With r²SCAN+rVV10, we obtain for the ordered BeSnAs1.5P0.5 (2 0 -1) surface (No. 5) a surface energy per unit area of 1.1 J/m².

Calculations on the MnFe3N4 (1 1 1) surface (No. 121) with r²SCAN yield a surface energy per unit area of 1.5 J/m².

Calculations on the Be3Zn3P4 (2 1 0) surface (No. 215) with r²SCAN (remark: perhaps lowered by a distortion) yield a surface energy per unit area of 0.1 J/m².

With r²SCAN+rVV10, we obtain for a (0 3 1) slab of Mg2(BO3)(OH) (No. 62) (remark: may be polar) a surface energy per unit area of 1.3 J/m².

Calculations on the Y2CrNiSi4 (1 1 1) surface (No. 59) with r²SCAN yield a surface energy per unit area of 1.5 J/m².

With r²SCAN, we obtain for the NbMn2 Laves phase (10-12) surface a surface energy per unit area of 2.5 J/m².

Calculations on the (100) surface of SrMn2ScAsO3 (I4mm) with r²SCAN yield a surface energy per unit area of 0.9 J/m².

Calculations on the Na5BO4 (2 1 1) surface (No. 23) with r²SCAN (remark: may be polar) yield a surface energy per unit area of 0.6 J/m².

With r²SCAN+rVV10, we obtain for the Li4Pm2TlIn (1 0 0) surface (No. 123) a surface energy per unit area of 1.1 J/m².

With r²SCAN, we obtain for the MgHfO3 (10-14) surface (No. 148) a surface energy per unit area of 1.2 J/m².

With r²SCAN, we obtain for the PaOs3B (10-11) surface (No. 187) a surface energy per unit area of 1.9 J/m².

With r²SCAN, we obtain for the V4Fe8Ga3Si (1 1 0) surface (No. 221) a surface energy per unit area of 2.3 J/m².